Computed values

r2SCAN run on Nb6FeIr in Pm-3 finished: absolute local spin moment on Fe including SOC = 2.69 Bohr magnetons
r2SCAN+rVV10 run on CsPuHBr6 in P1 finished: absolute local spin moment on Pu including SOC = 3.78 Bohr magnetons
r2SCAN run on TaFeRhAl in F-43m finished: absolute local spin moment on Fe including SOC = 1.81 Bohr magnetons
r2SCAN+rVV10 run on NaBaNpBr6 in P-31c finished: absolute local spin moment on Np including SOC = 3.64 Bohr magnetons, net spin magnetic moment including spin–orbit interaction = 3.88 μB per formula unit
r2SCAN+U run on SrPuO2Br in P21/m finished: absolute local spin moment on Pu including SOC = 4.01 Bohr magnetons
r2SCAN run on EuCrPoO6 in P-31c finished: absolute local spin moment on Eu including SOC = 6.08 Bohr magnetons, absolute local spin moment on Cr including SOC = 2.03 Bohr magnetons
r2SCAN run on Na3CePu2S6 in C2/m finished: absolute local spin moment on Ce including SOC = 1.01 Bohr magnetons, absolute local spin moment on Pu including SOC = 4.55 Bohr magnetons, net spin magnetic moment including spin–orbit interaction = 10.68 μB per formula unit
r2SCAN run on NbV4Sn in F-43m finished: absolute local spin moment on V including SOC = 0.18 Bohr magnetons, net spin magnetic moment including spin–orbit interaction = 1.06 μB per formula unit
r2SCAN run on KFeHfS3 in P21/m finished: absolute local spin moment on Fe including SOC = 2.61 Bohr magnetons
r2SCAN run on Ca2Mg2PuN4 in C2/m finished: absolute local spin moment on Pu including SOC = 3.40 Bohr magnetons
r2SCAN+U run on PbFeP2O7 in P21/c finished: absolute local spin moment on Fe including SOC = 3.42 Bohr magnetons
r2SCAN+U run on CdRhPuO6 in P-31c finished: absolute local spin moment on Pu including SOC = 1.34 Bohr magnetons
r2SCAN+U run on CoFeSb4O12 in Cmmm finished: absolute local spin moment on Co including SOC = 2.61 Bohr magnetons, absolute local spin moment on Fe including SOC = 3.47 Bohr magnetons
r2SCAN run on alpha-ThSi2-type AmSi2 finished: absolute local spin moment on Am including SOC = 6.05 Bohr magnetons
r2SCAN run on K3NpO2F5 in I41/amd finished: absolute local spin moment on Np including SOC = 0.72 Bohr magnetons, net spin magnetic moment including spin–orbit interaction = 0.91 μB per formula unit
r2SCAN run on Fe2PtGe in P4/mmm finished: absolute local spin moment on Fe including SOC = 2.97 Bohr magnetons, net spin magnetic moment including spin–orbit interaction = 5.76 μB per formula unit
r2SCAN+U run on YUSi2O8 in I-4m2 finished: absolute local spin moment on U including SOC = 0.81 Bohr magnetons
r2SCAN+rVV10 run on Ba3CmSe7 in Imm2 finished: magnitude of the Cm spin magnetic moment with spin-orbit coupling = 6.53 Bohr magnetons, net spin magnetic moment including spin–orbit interaction = 5.89 μB per formula unit
r2SCAN run on PuBe4H12 in Im-3 finished: absolute local spin moment on Pu including SOC = 3.25 Bohr magnetons
r2SCAN run on Y6RuSn2 in P-62m finished: absolute local spin moment on Ru including SOC = 0.16 Bohr magnetons, net spin magnetic moment including spin–orbit interaction = 0.97 μB per formula unit
r2SCAN run on Cs3Pa2O5F2 in I4/mmm finished: absolute local spin moment on Pa including SOC = 0.35 Bohr magnetons
r2SCAN run on NpPu3S4 in Pm-3m finished: absolute local spin moment on Np including SOC = 3.56 Bohr magnetons, absolute local spin moment on Pu including SOC = 4.82 Bohr magnetons, net spin magnetic moment including spin–orbit interaction = 20.39 μB per formula unit
r2SCAN run on Li3SrOsN3 in R-3 finished: absolute local spin moment on Os including SOC = 0.36 Bohr magnetons
r2SCAN+rVV10 run on Rb3Ce3TiTe8 in R-3m finished: absolute local spin moment on Ce including SOC = 1.03 Bohr magnetons